formula & space group & case & functional & result & experimental value \\
\hline
La2PdSi3 & Pmm2 & - & DFT (r2SCAN) & unit-cell parameter a 4.212 Å; cell length b 4.353 Å; length of lattice vector c 7.212 Å; density ρ 5.883 g/cm³; avg. NN distance r$_{NN}$ 2.674 Å; min. Pd–1NN distance 2.403 Å & - \\
Ag2ZnSiSSe3 & Cm & -2.4% biaxial strain in the (100) plane & hybrid DFT (HSE06) & unit-cell parameter a 7.791 Å; cell length b 7.672 Å; length of lattice vector c 7.108 Å; density ρ 5.240 g/cm³; avg. NN distance r$_{NN}$ 2.319 Å; min. Se–1NN distance 2.273 Å & - \\
AlB2-type yttrium disilicide & - & +1.6% axial strain in the [0001] direction & DFT (r2SCAN) & unit-cell parameter a 4.069 Å; length of lattice vector c 4.045 Å; density ρ 4.154 g/cm³; avg. NN distance r$_{NN}$ 2.599 Å; min. Si–1NN distance 2.349 Å; maximum distance from Si to its first-shell neighbors 2.349 Å & unstrained YSi2 (AlB2 type, P6/mmm): a = 3.85, c = 4.14 Å; unstrained YSi2 (hexagonal, P6/mmm): density 4.265 g/cm³ (X-ray) \\
ScInN$_2$ & Pmmn, #59 & - & DFT (r2SCAN) & unit-cell parameter a 3.260 Å; cell length b 4.596 Å; length of lattice vector c 6.448 Å; density ρ 6.454 g/cm³; avg. NN distance r$_{NN}$ 2.258 Å; min. N–1NN distance 2.226 Å & - \\